formula & space group & system & method & remark & result \\
\hline
Cu2O & Pn-3m & Cl on O's site next to Cl on O's site, in its lowest form at each charge & HSE06 hybrid DFT & not checked against measurements & defect relaxation volume in charge state +1 at E$_F$ = E$_{VBM}$ 15.8 Å3; trace of the relaxation volume tensor for q = +1, E$_F$ at the CBM 19.6 Å3 \\
monoclinic O$_2$Zr & - & pair made of substitutional silicon on the zirconium site and substitutional titanium on the zirconium site, most stable geometry for each charge state & DD-r²SCAN & not checked against measurements & relaxation volume in charge state 0 -2.3 Å3; slope of the defect formation energy versus biaxial strain in the (001) plane (tensile positive) for charge state 0 257 meV/%; formation energy change per unit tensile strain under [100] uniaxial stress, defect charge 0 41 meV/% \\
HfAl & Cmcm & N at a vacancy of Al near Al on Hf's site & r2SCAN meta-GGA & another form has nearly the same energy & defect relaxation volume (192-site supercell) -7.0 Å3; shortest defect–Al distance 2.08 Å \\
4H-CSi & - & pair made of substitutional gallium on the silicon site and a native carbon interstitial, most stable geometry for each charge state & HSE06 hybrid DFT & not checked against measurements & relaxation volume in charge state 0 14.8 Å3; slope of the defect formation energy versus biaxial strain in the (001) plane (tensile positive) for charge state 0 -451 meV/%; minimum ∂E$_{form}$/∂ε over orientations, uniaxial tension along [100] with lateral relaxation, charge state 0 -304 meV/%; strain sensitivity of the defect formation energy under [100] uniaxial tensile stress, signed maximum over orientations (q = 0) -116 meV/% \\
Si-I & - & pair made of gold at a substitutional site and sulfur at a substitutional site, most stable geometry for each charge state & r2SCAN meta-GGA & - & relaxation volume in charge state 0 2.8 Å3; biaxial strain coefficient of the defect formation energy ((001) plane, tensile positive), lowest value over all orientations, charge state 0 -67 meV/%; max. slope of formation energy vs. (001) biaxial tensile strain across orientational variants of the defect, charge 0 1 meV/%; minimum ∂E$_{form}$/∂ε over orientations, uniaxial tension along [110] with lateral relaxation, charge state 0 -50 meV/%; strain sensitivity of the defect formation energy under [110] uniaxial tensile stress, signed maximum over orientations (q = 0) 30 meV/% \\
wurtzite BeO & P63mc & interstitial Ni, in the lowest form on its migration path & r2SCAN meta-GGA & a rival form or path lies close; not checked against measurements & relaxation volume in charge state 0 17.2 Å3 \\
zinc-blende AlAs & F$\bar{4}$3m & pair made of substitutional oxygen on the arsenic site and substitutional silicon on the aluminum site, most stable geometry for each charge state & HSE06 hybrid DFT & not checked against measurements & defect relaxation volume in charge state +1 at E$_F$ = E$_{VBM}$ -24.1 Å3; trace of the relaxation volume tensor for q = +1, E$_F$ at the CBM -27.4 Å3; slope of defect formation energy vs. (001) biaxial tensile strain, charge state +1, Fermi level at VBM 119 meV/%; lowest slope of formation energy vs. tensile strain among defect orientations, uniaxial stress along [110], charge +1, Fermi level at the valence band maximum -3 meV/%; formation energy change per unit tensile strain under [110] uniaxial stress, highest value over orientations, q = +1, E$_F$ at the valence band maximum 119 meV/% \\
sapphire (Al$_2$O$_3$) & - & pair made of substitutional calcium on the aluminum site and the aluminum vacancy, most stable geometry for each charge state & HSE06 hybrid DFT & not checked against measurements & defect relaxation volume in charge state -2 at E$_F$ = E$_{VBM}$ 16.8 Å3; trace of the relaxation volume tensor for q = -2, E$_F$ at the CBM 0.4 Å3; slope of defect formation energy vs. (001) biaxial tensile strain, charge state -2, Fermi level at VBM -461 meV/%; lowest slope of formation energy vs. tensile strain among defect orientations, uniaxial stress along [100], charge -2, Fermi level at the valence band maximum -244 meV/%; formation energy change per unit tensile strain under [100] uniaxial stress, highest value over orientations, q = -2, E$_F$ at the valence band maximum -85 meV/% \\
monoclinic HfO2 & P21/c & Si on Hf's site next to W on Hf's site, in its lowest form at each charge & DD-r²SCAN & not checked against measurements & defect relaxation volume in charge state +1 at E$_F$ = E$_{VBM}$ -5.2 Å3; trace of the relaxation volume tensor for q = +1, E$_F$ at the CBM -4.0 Å3 \\
cubic diamond (C) & - & pair made of aluminum at a substitutional site and magnesium at a substitutional site, most stable geometry for each charge state & r2SCAN meta-GGA & - & relaxation volume in charge state 0 16.7 Å3; biaxial strain coefficient of the defect formation energy ((001) plane, tensile positive), lowest value over all orientations, charge state 0 -876 meV/%; max. slope of formation energy vs. (001) biaxial tensile strain across orientational variants of the defect, charge 0 -818 meV/%; minimum ∂E$_{form}$/∂ε over orientations, uniaxial tension along [110] with lateral relaxation, charge state 0 -598 meV/%; strain sensitivity of the defect formation energy under [110] uniaxial tensile stress, signed maximum over orientations (q = 0) -267 meV/% \\
wurtzite AlN & - & pair made of substitutional beryllium on the aluminum site and substitutional germanium on the aluminum site, most stable geometry for each charge state & r2SCAN meta-GGA & the pair may not be bound; not checked against measurements & defect relaxation volume in charge state -2 at E$_F$ = E$_{VBM}$ 5.6 Å3; trace of the relaxation volume tensor for q = -2, E$_F$ at the CBM -7.9 Å3; slope of defect formation energy vs. (001) biaxial tensile strain, charge state -2, Fermi level at VBM -182 meV/%; strain derivative of the defect formation energy under uniaxial tension along [100], charge state -2, Fermi level at the VBM -65 meV/% \\
orthorhombic Si$_2$Ti & Cmcm & iodine trapped by the silicon vacancy, lowest-energy Si site, I coordinated by 4 Ti and 8 Si & r2SCAN meta-GGA & rough, from a coarse k-mesh & trace of the relaxation volume tensor 15.8 Å3 \\
zinc-blende GaAs & F-43m & interstitial Fe, in its lowest form at each charge & HSE06 hybrid DFT & - & defect relaxation volume in charge state +1 at E$_F$ = E$_{VBM}$ 8.9 Å3; trace of the relaxation volume tensor for q = +1, E$_F$ at the CBM 27.7 Å3; slope of defect formation energy vs. (001) biaxial tensile strain, charge state +1, Fermi level at VBM -46 meV/%; lowest slope of formation energy vs. tensile strain among defect orientations, uniaxial stress along [110], charge +1, Fermi level at the valence band maximum -26 meV/%; formation energy change per unit tensile strain under [110] uniaxial stress, highest value over orientations, q = +1, E$_F$ at the valence band maximum -19 meV/% \\
cubic InP & F$\bar{4}$3m & substitutional tungsten on the indium site, most stable geometry for each charge state & r2SCAN meta-GGA & - & defect relaxation volume in charge state +1 at E$_F$ = E$_{VBM}$ -7.4 Å3; trace of the relaxation volume tensor for q = +1, E$_F$ at the CBM 6.3 Å3; slope of defect formation energy vs. (001) biaxial tensile strain, charge state +1, Fermi level at VBM 29 meV/%; strain derivative of the defect formation energy under uniaxial tension along [110], charge state +1, Fermi level at the VBM 14 meV/% \\
wurtzite GaN & P6$_3$mc & pair made of substitutional lithium on the gallium site and hydrogen in an interstitial position, most stable geometry for each charge state & HSEsol & not checked against measurements & relaxation volume in charge state 0 4.5 Å3; slope of the defect formation energy versus biaxial strain in the (001) plane (tensile positive) for charge state 0 -80 meV/%; minimum ∂E$_{form}$/∂ε over orientations, uniaxial tension along [100] with lateral relaxation, charge state 0 -51 meV/%; strain sensitivity of the defect formation energy under [100] uniaxial tensile stress, signed maximum over orientations (q = 0) -14 meV/% \\
wurtzite OZn & - & pair made of substitutional silicon on the zinc site and substitutional tin on the zinc site, most stable geometry for each charge state & HSE06 hybrid DFT & not checked against measurements & defect relaxation volume in charge state +2 at E$_F$ = E$_{VBM}$ 10.7 Å3; trace of the relaxation volume tensor for q = +2, E$_F$ at the CBM 15.9 Å3; slope of defect formation energy vs. (001) biaxial tensile strain, charge state +2, Fermi level at VBM -75 meV/%; lowest slope of formation energy vs. tensile strain among defect orientations, uniaxial stress along [100], charge +2, Fermi level at the valence band maximum -35 meV/%; formation energy change per unit tensile strain under [100] uniaxial stress, highest value over orientations, q = +2, E$_F$ at the valence band maximum 6 meV/% \\